DFT results

According to r²SCAN, CuAuCa2P2 (P-6m2) (+1% biaxial strain in the (10-10) plane) has a computed band gap of 0.00 eV.
At the r²SCAN level, CoPt3Al4 (R3) (at 4.5 GPa) shows a computed band gap of 0.00 eV.
According to HSE, MgC2 (P42/mnm) (+0.5% biaxial strain in the (001) plane) has a computed band gap of 3.81 eV.
At the r²SCAN+SOC level, GaZn2AlSr (Imm2) shows a computed band gap of 0.00 eV.
According to rev-vdW-DF2, Pt4S3Se2Te3 (P3m1) has a computed band gap of 0.00 eV.
At the HSE level, Al2Hg (Fm-3m) shows a computed band gap of 0.00 eV.
According to HISS, HfZnN2 (P3m1) has a computed band gap of 3.94 eV.
According to r²SCANh, Cd4HgSTe4 (R3m) has a computed band gap of 0.77 eV.